Simulation summary

orthorhombic KHg2AlS4 [I222], neutral V_K, 32-site supercell; DFT (r2SCAN); computed largest spacing between adjacent energy levels near the Fermi level 1.906 eV; computed HOMO-LUMO energy gap ΔEHL 0.000 eV